## cubic yttrium oxide, substitutional copper on the yttrium site (CuY), charge -1, spin 1/2, on the Y site with 6 O at a mean 2.28 Å, about C1 symmetry, nucleus: Y with 6 O at 2.24 to 2.32 Å, 3.29 Å from the atom with the most spin
DD-PBE0 on HSE06 geometries results
integrated spin magnetization in the atom's Voronoi volume: -0.001 electrons

## dissociation of adsorbed Al(CH3)Cl2 into adsorbed Al(CH3)Cl and Cl on Co(0001)
harmonic transition-state theory on rev-vdW-DF2 results
remark: this method missed its lab check on barriers; a bond is so stretched that an adsorbate may be little more than its pieces; further bonds break past the saddle
log10 k_f(200 °C) in s⁻¹: 12.2
log10 k_f(300 °C) in s⁻¹: 12.2
log10 k_f(400 °C) in s⁻¹: 12.2

## quartz (silica) in P3221, no. 154, sulfur-boron pair (SO–BSi), charge 0, spin 1/2, about C1 symmetry, nucleus: S with 1 Si at 2.09 Å, part of the defect and with the most spin
DFT-HSE06 results
remark: the isotropic part lacks core polarization
A_iso(³³S): 9.98 MHz
b(³³S) [A∥ = a + 2b]: 83.4 MHz

## 4H-silicon carbide, magnesium-magnesium pair (MgSi–MgSi), 4H host, one h and one k site of the Si sublattice, +1 charge state, spin-5/2, near-Cs symmetry
DD-PBE0 on HSE06 geometries results
integrated spin density summed over all C sites: 4.54 electrons
integrated spin density summed over all Mg sites: 0.26 electrons
integrated spin density summed over all Si sites: 0.20 electrons

## Ga diffusion along the coincidence interface of Cu(111) with β-Si3N4(0001), matched at 9:1 surface cells, rotated by 0°, Si3N4 strained by -0.3% and -0.3%
DFT-r2SCAN results
remark: this method missed its lab check; an idealized interface
energy difference between substitutional Ga and the most stable state of Ga there: 0.00 eV
energy of substitutional Ga paired with an Cu-site vacancy, relative to the lowest-energy Ga state there: 0.69 eV
energy of the Ga interstitial/interstitialcy relative to the lowest-energy Ga configuration there: 0.63 eV

## monoclinic ZrO2 in P21/c, C on O's site next to Ca on Zr's site, charge -2, on the O site with 3 Zr at 2.05 to 2.16 Å
DFT-r2SCAN results
QTAIM charge of a single O atom 4.3 Å away from the defect centre: -1.36 e

## tetragonal TaTiN2 in I41/amd, no. 141, O at a vacancy trap on the Ta sublattice, O surrounded by 1 Ti + 2 Ta + 3 N, with one Ti atom shifted off its own site onto an Ta site
PBEsol on rescaled r²SCAN geometries results
remark: not checked against measurements; the real crystal is probably full of vacancies, unlike this ideal one; the lone vacancy reconstructs, with one Ti atom moved from its own site to a site of Ta
binding energy E_b between the vacancy and the O interstitial (zero-point vibrations omitted, positive if binding is favourable): 1.29 eV
energy released when the vacancy captures an interstitial O atom (positive if exothermic, with r²SCAN zero-point correction): 1.30 eV

## orthorhombic disilicon dinitride oxide in Cmc21, no. 36, nitrogen-carbon pair (NO–CN), charge +1, spin 1/2, about C1 symmetry, nucleus: Si with 1 O at 1.61 Å, 2 N at 1.72 to 1.73 Å and 1 C at 1.89 Å, 2.93 Å from the atom with the most spin
DFT-HSE06 results
remark: the isotropic part lacks core polarization
²⁹Si principal hyperfine coupling constant (smallest in magnitude): -32.1 MHz
intermediate-magnitude principal value of the ²⁹Si hyperfine tensor: -32.9 MHz
²⁹Si HF tensor principal value A_ii (largest in magnitude): -50.2 MHz

## adsorbate-free β-Si3N4(0001), C atom (bonded to O and Mo; C-O 1.15 Å, C-Mo 1.98 Å; one of 3 alike) of intact adsorbed Mo(CO)6, coverage 0.67 × 10¹⁴ cm⁻²
HSE06 ΔSCF on r²SCAN+rVV10 geometries results
remark: not checked against measurements; the surface is metastable, as it has a lower form; at best metastable, as a reacted form is lower
core-electron binding-energy shift of C 1s relative to C bonded to O and Mo in molybdenum hexacarbonyl vapour: -0.95 eV

## a-InGaZnO (In:Ga:Zn = 4:2:3), O atom (bonded to 1 Ga and 2 Zn; 3.26 Å from the defect) at an O vacancy (charge 0; the missing O was bonded to 2 In and 1 Zn; nearest metals In at 1.8 Å, Zn at 2.0 Å, In at 2.1 Å, In at 3.5 Å and Ga at 3.5 Å)
LAK on r²SCAN geometries results
remark: such values missed their lab check; a learned potential made the glass
C_Q(¹⁷O): 3.99 MHz

## decomposition of adsorbed SiClI3 to adsorbed SiClI2 and adsorbed I on silicon-terminated HfSi(210) (indexed with b < c < a)
harmonic transition-state theory on r²SCAN+rVV10//rev-vdW-DF2 results
remark: the same calculation in rev-vdW-DF2 missed its lab check on barriers; it probably has a faster way to split
log10(k_rev/s⁻¹) at 300 °C, per site at unit coverages: 5.3
log10 of the fraction of gas-phase collisions with the surface that lead to reaction at 300 °C: 0.0

## Mo substituting for Ir at the Σ3 (112)[1-10] symmetric tilt grain boundary in CsCl-type IrAl, one solute atom per 0.88 nm²
RPBE results
remark: not checked against measurements
minimum segregation energy over all sites, relative to a substitutional site in bulk IrAl (negative if bound): 0.14 eV